First-principles data

ZnGaInO4 [P2/m], N_O–W_In complex, with its cations ordered, in its lowest form at each charge; DD-r2SCAN (remark: the supercell may bias an open shell's anisotropy; not checked against measurements); rate of change of the formation energy with equibiaxial tensile strain in (001), charge +1, Fermi level at the top of the valence band 137 meV/%; strain derivative of the defect formation energy under uniaxial tension along [100], charge state +1, Fermi level at the VBM 47 meV/%
theta-Al2O3, F_O–N_O complex, in its lowest form at each charge; DFT-r2SCAN (remark: the supercell may bias an open shell's anisotropy; not checked against measurements); rate of change of the formation energy with equibiaxial tensile strain in (001), charge +1, Fermi level at the top of the valence band -111 meV/%; strain derivative of the defect formation energy under uniaxial tension along [100], charge state +1, Fermi level at the VBM -18 meV/%
α-quartz GeO2 [P3_121], Al_Ge center, in its lowest form at each charge; DD-r2SCAN (remark: the supercell may bias an open shell's anisotropy; not checked against measurements); biaxial strain coefficient of the formation energy, (001) plane, tensile strain positive, charge state q = 0 -20 meV/%; strain derivative of the defect formation energy for uniaxial stress along [100] (tensile strain positive), charge state 0, minimum over defect orientations -16 meV/%; maximum ∂E_form/∂ε over orientations, uniaxial tension along [100] with lateral relaxation, charge state 0 5 meV/%
m-HfO2, Cr_Hf center, in its lowest form at each charge; DFT-r2SCAN (remark: the supercell may bias an open shell's anisotropy; not checked against measurements); rate of change of the formation energy with equibiaxial tensile strain in (001), charge -2, Fermi level at the top of the valence band -138 meV/%; strain derivative of the defect formation energy under uniaxial tension along [100], charge state -2, Fermi level at the VBM -86 meV/%
low quartz (SiO2), Sb_Si center, in its lowest form at each charge; DFT-r2SCAN (remark: the supercell may bias an open shell's anisotropy; not checked against measurements); biaxial strain coefficient of the formation energy, (001) plane, tensile strain positive, charge state q = 0 -39 meV/%; strain derivative of the defect formation energy for uniaxial stress along [100] (tensile strain positive), charge state 0, minimum over defect orientations -24 meV/%; maximum ∂E_form/∂ε over orientations, uniaxial tension along [100] with lateral relaxation, charge state 0 -1 meV/%
beta-Si3N4, V_N–V_Si complex, in its lowest form at each charge; DFT-r2SCAN (remark: the supercell may bias an open shell's anisotropy; not checked against measurements); biaxial strain coefficient of the formation energy, (001) plane, tensile strain positive, charge state q = 0 -172 meV/%; strain derivative of the defect formation energy for uniaxial stress along [100] (tensile strain positive), charge state 0, minimum over defect orientations -117 meV/%; maximum ∂E_form/∂ε over orientations, uniaxial tension along [100] with lateral relaxation, charge state 0 -1 meV/%
hexagonal La2O3 [P-3m1], Si on La's site next to a vacancy of La, in its lowest form at each charge; DFT-HSE06 (remark: not checked against measurements); rate of change of the formation energy with equibiaxial tensile strain in (001), charge -2, Fermi level at the top of the valence band 182 meV/%; minimum ∂E_form/∂ε over orientations, uniaxial tension along [100] with lateral relaxation, charge state -2, Fermi level at Ev 9 meV/%; maximum strain derivative of the defect formation energy over orientations, uniaxial tension along [100], charge state -2, Fermi level at the VBM 45 meV/%
Si2N2O [Cmc21], Cr on Si's site, in its lowest form at each charge; DFT-r2SCAN (remark: the supercell may bias an open shell's anisotropy; not checked against measurements); rate of change of the formation energy with equibiaxial tensile strain in (001), charge -1, Fermi level at the top of the valence band -181 meV/%; strain derivative of the defect formation energy under uniaxial tension along [100], charge state -1, Fermi level at the VBM -105 meV/%
monoclinic ZrO2 [P2_1/c], Si_Zr–V_O complex, in its lowest form at each charge; DFT-r2SCAN (remark: the supercell may bias an open shell's anisotropy; not checked against measurements); rate of change of the formation energy with equibiaxial tensile strain in (001), charge -1, Fermi level at the top of the valence band -34 meV/%; strain derivative of the defect formation energy under uniaxial tension along [100], charge state -1, Fermi level at the VBM -89 meV/%
MgO, F_O–V_Mg complex, in its lowest form at each charge; DD-r2SCAN (remark: the supercell may bias an open shell's anisotropy; not checked against measurements); min. slope of formation energy vs. (001) biaxial tensile strain across orientational variants of the defect, charge 0 -78 meV/%; largest (most positive or least negative) strain derivative of the formation energy among defect orientations, (001) biaxial tension, q = 0 -7 meV/%; strain derivative of the defect formation energy for uniaxial stress along [110] (tensile strain positive), charge state 0, minimum over defect orientations -37 meV/%; maximum ∂E_form/∂ε over orientations, uniaxial tension along [110] with lateral relaxation, charge state 0 -3 meV/%
monoclinic Ga2O3, Ge_Ga–V_Ga complex, in its lowest form at each charge; DD-r2SCAN (remark: the supercell may bias an open shell's anisotropy; not checked against measurements); biaxial strain coefficient of the formation energy, (001) plane, tensile strain positive, charge state q = 0 252 meV/%; slope of defect formation energy vs. axial tensile strain, uniaxial stress in the [100] direction, q = 0 7 meV/%
cubic In2O3, Al_In–N_O complex, in its lowest form at each charge; DFT-r2SCAN (remark: the supercell may bias an open shell's anisotropy; not checked against measurements); (dE_f/dε_∥)_min over orientations, (001) biaxial strain, tension positive, q = +2, EF = E_VBM -37 meV/%; largest (most positive) strain derivative of the formation energy among defect orientations, (001) biaxial tension, charge state +2, Fermi level at the valence band maximum 128 meV/%; minimum ∂E_form/∂ε over orientations, uniaxial tension along [110] with lateral relaxation, charge state +2, Fermi level at Ev -58 meV/%; maximum strain derivative of the defect formation energy over orientations, uniaxial tension along [110], charge state +2, Fermi level at the VBM 64 meV/%